At the r²SCAN level, the 121Sb Mössbauer spectrum of FeRuSb4 in P2/m shows a ⟨δ⟩ relative to InSb of -0.27 mm/s.

At the r²SCAN level, the 121Sb Mössbauer spectrum of CrV3Sb2(PO4)6 in P1 shows a ⟨δ⟩ relative to InSb of -9.16 mm/s.

According to r²SCAN+rVV10, the 121Sb Mössbauer spectrum of LaAuSb2 in I4/mmm has a ⟨δ⟩ relative to InSb of -0.37 mm/s.